DFT results

With r2SCAN+rVV10, we obtain for GaS₂ (P1̄, #2) a smallest vertical gap to the next band up among states near the conduction band edge of 0.89 eV, an electron effective mass in the lightest direction of 0.21 m_0, a m*e along the heaviest axis of 1.88 m_0, a magnitude of the exchange splitting of the conduction band edge of 0.00 eV, a splitting between the lowest and next conduction bands at the conduction band minimum of 1.23 eV and a smallest energy separation to the next band among states near the valence band maximum of 1.55 eV.

Calculations on ordered Ba₀.₇₅Sr₀.₂₅O₂ (Cmmm, #65) (element: O) with an NMR calculation (GIPAW in r2SCAN-L) yield a maximum ¹⁷O magnetic shielding span (σ33 − σ11) of 204 ppm.

With r2SCAN, we obtain for CoW (P6₃/mmc, #194) a computed Eg of 0.00 eV.

With r2SCAN+U, we obtain for AcCuO₃ (Pm3̄m, #221) a cell volume per atom of 12.0 Å3/atom.

With HSE06+D3, we obtain for diarsenic trisulfide (P2₁/c, #14) a heat of formation of -0.15 eV/atom. When it is measured, the formation enthalpy is -96.2 kJ/mol (orpiment, 298.15 K).

Calculations on Se₃SnTh (Cmcm, #63) with r2SCAN+rVV10 yield a total magnetic moment per atom of 0.00 Bohr magnetons per atom.

With r2SCAN, we obtain for O₂TeZr₂ (P3̄m1, #164) a cell volume per atom of 16.6 Å3/atom.

Calculations on InMnO₈P₂ (P1̄, #2) with r2SCAN+U yield a mass density of 4.32 g/cm3.

Calculations on Dy₂Hf₂O₇ (Fd3̄m, #227) with r2SCAN yield a heat of formation of -3.85 eV/atom.

Calculations on interstitial H in Mg₆ScY (P4̄3m, #215) with r2SCAN yield a binding energy of a single interstitial H atom of 1.15 eV, a volume change on inserting one H atom of 2.2 Å^3 and a change in total magnetic moment of the cell on adding one H atom of 0.00 μB.

With r2SCAN, we obtain for Al₃Co (110) (C2/m, #12) (spin-paired calculation) an E_vac − EF of 4.40 eV.

With r2SCAN, we obtain for a neutral O vacancy in Sr2ZrTaO6 (P21/c) a total magnetic moment change ΔM upon vacancy formation of 1.9 μB.

Calculations on the (130) surface of Pd2CuB (Cmcm) with r2SCAN yield an E_vac − EF of 5.08 eV.

With r2SCAN, we obtain for NiO₈Rh₃ (Fmmm, #69) a modulus of elasticity in shear of 92 GPa and a tensile modulus of 244 GPa.

Calculations on As₂LiNaSrZn (P3m1, #156) with r2SCAN+rVV10 yield a cell volume per atom of 20.6 Å3/atom.

With r2SCAN, we obtain for ScAl7O12 (Pc) a cell volume per atom of 8.9 Å3/atom.

Calculations on dirubidium carbonate (P2₁/c, #14) with derived from HSE06, and from the study of self-trapping (r2SCAN+rVV10, with the carrier's self-interaction removed), with any spin-orbit correction yield a computed conduction band minimum relative to the small hole polaron level, with any spin-orbit correction to Eg of 3.85 eV.

Calculations on O₂₈PtTi₁₃ (C2, #5) with r2SCAN+U yield a bulk modulus B0 of 193 GPa.

With r2SCAN+rVV10, we obtain for La4Pd2ThTe8 (Pm) a total magnetic moment per atom of 0.00 Bohr magnetons per atom.

Calculations on ordered ZnIn₀.₅Al₁.₅Se₄ (C2, #5) with the study of doping limits (r2SCAN+rVV10, against HSE06's band edges) yield a p-type pinning energy relative to the VBM of 0.97 eV, an n-type doping limit (E_CBM − EF) of 0.96 eV and a doping limit (lesser of n-type and p-type) of 0.96 eV.

Calculations on Be₃Se₄Zn (I4̄2m, #121) with HSE06 with spin-orbit coupling where it matters, averaged at 300 K, over all directions yield an average hole effective mass (HSE06) of 0.62 m_0.

With r2SCAN, we obtain for CuGeP₃Si (Cc, #9) a total magnetic moment per atom of 0.00 Bohr magnetons per atom.

With r2SCAN, we obtain for BiO₄Re (Cmcm, #63) (remark: the magnetic order is undecided) a total magnetic moment per atom of 0.00 Bohr magnetons per atom.

Calculations on TiNbC2 (I41/amd) with r2SCAN yield a total magnetic moment per atom of 0.00 Bohr magnetons per atom.

With r2SCAN, we obtain for I₂LaO₂Sm (Pmma, #51) a clamped-ion permittivity ε∞ computed with the r2SCAN functional of 4.29.

Calculations on CaNbO₃ (Pnma, #62) with r2SCAN yield a modulus of elasticity in shear of 82 GPa and a tensile modulus of 214 GPa.

Calculations on AlGe₃NiPd₃ (Pm, #6) with r2SCAN yield a heat of formation of -0.46 eV/atom.

Calculations on Bi₂NiTb₅ (Pnma, #62) with r2SCAN (remark: 4f moments left out) yield a maximum on-site magnetic moment of 0.15 μB, a saturation magnetic polarisation Js of 0.05 T and an unsigned degree of spin polarisation at EF of 39 %.

Calculations on MnSiTa (Pnma, #62) with r2SCAN yield a heat of formation of -0.58 eV/atom.

With r2SCAN, we obtain for AuIn₂PdRh (311) (Cmmm, #65) a specific surface energy of 1.03 J/m^2.

Calculations on MoSe₃₂Sn₃₁ (Cm, #8) with r2SCAN+rVV10 yield a computed Eg of 0.18 eV.

With HSE06, we obtain for GdO₆V₃ (Pnma, #62) a computed Eg of 2.66 eV.